formula & symmetry & functional & formation enthalpy [eV/atom] \\
\hline
Ti$_{3}$SnO$_{8}$ & #71 & MS-B86bl & -2.59 \\
YCu6Sb & P4/mmm & MACE-MPA-0 (machine-learned potential) & 0.07 \\